Simulation summary

r2SCAN+rVV10//rev-vdW-DF2 predicts that HCO on Rh(111) in the presence of preadsorbed acac (1.9 ligands/nm²) (1.57 nm² cell, acac: acetylacetonate) (remark: the same calculation in rev-vdW-DF2 missed its lab check on clean surfaces; the slab's lower magnetic state isn't used) has a formation energy referenced to gas-phase CH₄, H₂O and H₂ of 1.33 eV.

PBEsol on HSE06 geometries predicts that a Si dangling bond (backed by one Ge, one O and one Si) with Sb in place of the Si (charge 0; 0.3 Å into the Si0.75Ge0.25 from the Si0.75Ge0.25/SiO2 interface at the channel's upper face; nearest its centre are Sb at 0.0 Å, O at 2.0 Å and Si at 2.6 Å) in a stack of HfO₂/SiO₂ on Si₀.₇₅Ge₀.₂₅(001) pseudomorphically strained to Si (remark: atoms' shifts narrowly missed their lab check; one small model of the interface; the alloy is an ordered stand-in) has a defect-induced ΔE_B(Si 2p) (initial state, one atom 3.5 Å from the defect center, higher of 2 distinct values there) of 0.05 eV, a defect-induced initial-state O 1s CLS of a single atom at 3.6 Å from the centre of the defect of 0.05 eV, a defect-induced initial-state Si 2p binding-energy shift averaged over 2 atoms 3.8 Å from the defect center (lower-valued of 2 site types at that distance) of -0.01 eV, a defect-induced ΔE_B(Si 2p) (initial state, one atom 3.8 Å from the defect center, higher of 2 distinct values there) of 0.06 eV, a defect-induced initial-state O 1s CLS of a single atom at 3.8 Å from the centre of the defect of 0.03 eV and a defect-induced initial-state Si 2p CLS of a single atom at 3.9 Å from the centre of the defect of 0.00 eV.

DFT (r2SCAN) predicts that TaAl₃ (#139) (TiAl3-type (D022) structure, sheared on the (001) plane in the [010] direction under a constant hydrostatic tension of 2 GPa, other stresses allowed to relax, stress and strain zeroed at the hydrostatic state) (remark: past the first instability in r2SCAN) has a strain enthalpy at 21% shear strain of 203.6 meV/atom, a strain enthalpy at 24.5% shear strain of 261.1 meV/atom, a strain enthalpy at 28% shear strain of 320.7 meV/atom, a strain enthalpy at 29.7% shear strain of 349.2 meV/atom, a strain enthalpy at 31.5% shear strain of 378.7 meV/atom and a strain enthalpy at 33.2% shear strain of 406.2 meV/atom.

RPBE on r2SCAN+rVV10 geometries gives a shorted capacitor of polar (Pca21) Hf0.5Zr0.5O2 (001) between Ti-ended TiN(111) electrodes (8 cation planes thick, ordered alloy, rock-salt TiN strained to fit the film, abrupt single-domain model, polarization counted from cubic fluorite) (remark: the same calculation in r2SCAN+rVV10 missed its lab check; includes any change in the interface's bonding) a change in electron Schottky barrier height on polarization reversal (P away from minus toward the electrode) of 0.50 eV.

RPBE//rev-vdW-DF2 gives Si(CH₃)₃(N(C(CH₃)(NCH₃))(CH₃))(ads) → Si(CH₃)₂(N(C(CH₃)(NCH₃))(CH₃))(ads) + CH₃(ads) on Ni(111) (remark: the reactant is unbound in this method, so this means little) a forward activation barrier from the adsorbed reactant of 1.07 eV.

G0W0@ωB97X-D3(BJ)//ωB97X-D3(BJ) gives gaseous GaMe2(NiPr2) (name: (diisopropylamido)dimethylgallium) (remark: not checked against measurements) an E_B of occupied level 8 (numbered from the HOMO, degenerate levels grouped) of 13.7 eV, an E_B of occupied level 9 (numbered from the HOMO, degenerate levels grouped) of 14.0 eV, an E_B of occupied level 10 (numbered from the HOMO, degenerate levels grouped) of 14.6 eV, an E_B of occupied level 11 (numbered from the HOMO, degenerate levels grouped) of 15.4 eV, an E_B of occupied level 12 (numbered from the HOMO, degenerate levels grouped) of 16.3 eV and an E_B of occupied level 13 (numbered from the HOMO, degenerate levels grouped) of 18.0 eV.

rev-vdW-DF2//r2SCAN+rVV10 predicts that the reaction N-H* + Ti(OiPr)4 → N-Ti(OiPr)3* + iPrOH (first ligand exchange) on AlN(101̄0) surface with one NH₂ bonded to each topmost Al atom and one H to each topmost N atom (cell area 0.93 nm²) (remark: r2SCAN+rVV10 missed its lab check on barriers) has an overall E_a (max. rise from any state to a later state, incl. desorption) of 1.18 eV.

RPBE//rev-vdW-DF2 predicts that the reaction Ru(dmbd)* → Ru* + dmbd* on Al/Ru-terminated RuAl(110) (dmbd: 2,3-dimethylbutadiene) (remark: a much lower path may exist; DFT didn't follow the whole path) has a forward activation barrier from the adsorbed reactant of 1.62 eV.

harmonic transition-state theory on optB88-vdW//rev-vdW-DF2 gives the reaction Hf(CH3O)(MeCp)2N* → Hf(MeCp)2N* + CH3O* on Hf/N-terminated HfN(100) (remark: the same calculation in rev-vdW-DF2 missed its lab check on barriers) a log10 of the forward rate constant in s⁻¹ at 200 °C of 0.7, a log10 of the forward rate constant in s⁻¹ at 300 °C of 3.0 and a log10 of the forward rate constant in s⁻¹ at 400 °C of 4.6.

r2SCAN on HSE06 geometries gives the Mg–vacancy complex (Mg_Zr–V_O) in monoclinic ZrO₂ (charge -1, spin 1/2, on the O site with 3 Zr at a mean 2.09 Å, about C1 symmetry, nucleus: O with 2 Zr at 2.00 to 2.03 Å and 1 Mg at 2.13 Å, 3.62 Å from the atom with the most spin) (remark: in a test radical the isotropic part was over 25% off the all-electron value) a ¹⁷O isotropic hyperfine coupling constant of -12.0 MHz and an anisotropic ¹⁷O hyperfine coupling constant b (A∥ = a + 2b) of -2.12 MHz.

rev-vdW-DF2 gives subsurface C_i in Mo(100) (1.3 carbon atoms per nm², in the most stable of the sites lying 2.15 to 4.3 Å under the surface) a frequency ν of the softest of the three localized C modes with the host held fixed of 518 cm^-1, a vibrational wavenumber of C in the frozen host (intermediate mode of three) of 518 cm^-1 and a highest of the three vibrational frequencies of C (host atoms fixed) of 884 cm^-1.

r2SCAN+rVV10 gives the reaction Cu(dmpe)* + Cl* → Cu vacancy + CuCl(dmpe)(g) (dmpe = 1,2-bis(dimethylphosphino)ethane) at a top Cu atom (originally bonded to 3 Cl) on CuCl(110) (1.60 nm² supercell) (remark: not checked against measurements; the whole slab distorted, so it may not be the real surface) an E_des(etch product) of 2.62 eV.

r2SCAN on r2SCAN+rVV10 geometries gives a t-Hf₀.₅Zr₀.₅O₂ (001) slab in vacuum (P42/nmc, 2 cation layers) (indexed using lattice parameters 3.6, 3.6 and 5.2 Å, alternating planes of hafnium and zirconium, uptake of 2 H₂O per 26 Å² cell on each face) (remark: the same calculation in r2SCAN+rVV10 missed its lab check; it may have no barrier to the lower form; the bare film was held to its symmetry; only metastable) an adsorption energy per H₂O relative to the bare film (negative if favorable) of -1.068 eV.

HSE06-D3(BJ)//r2SCAN+rVV10 predicts that the reaction N-InMe2* + N2H4 → N-InMe(NHNH2)* + CH4 (co-reactant's ligand exchange; following N-H* + InMe3 → N-InMe2* + CH4; the grafted In is bonded to one N and two NH2 of the surface) on β-phase Si₃N₄(0001) at coverages of 6.0 NH₂ nm⁻² and 6.0 NH nm⁻² (cell area 1.50 nm²) (remark: r2SCAN+rVV10 missed its lab check on barriers) has a barrier height measured from the separated reactants of 0.83 eV and an E(TS) − E(adsorbed products) of 1.49 eV.

LAK on r2SCAN geometries gives a Zn atom (bonded to 4 O; 2.43 Å from the defect) at interstitial H (charge -1; as a hydroxyl; nearest metals Zn at 2.4 Å, Zn at 2.4 Å, In at 2.6 Å, In at 2.7 Å and Ga at 3.1 Å) in amorphous InGaZnO_x (In/Ga/Zn molar ratio 5/1/6) (remark: such values missed their lab check; a learned potential made the glass; it may ionize in a larger cell; metals trap two of the electrons, and in HSE06 such forms are almost never as stable as charge +1) a zinc-67 quadrupolar coupling C_Q of -16.5 MHz.

transition-state theory on r2SCAN on r2SCAN+rVV10 geometries gives one Kr atom in GeSe₂ in the amorphous state (remark: not checked against measurements; a learned potential made the glass; uncertain by an order of magnitude or more; a real film may be far more permeable; in some cells one of the path's saddles is unconfirmed, so the barrier may be too low) a log₁₀[P/(mol m⁻¹ s⁻¹ Pa⁻¹)] for the dilute gas at 25 °C, 5-cell median of -34.4, a log₁₀[P/(mol m⁻¹ s⁻¹ Pa⁻¹)] for the dilute gas at 200 °C, 5-cell median of -26.9 and a log₁₀[P/(mol m⁻¹ s⁻¹ Pa⁻¹)] for the dilute gas at 400 °C, 5-cell median of -23.0.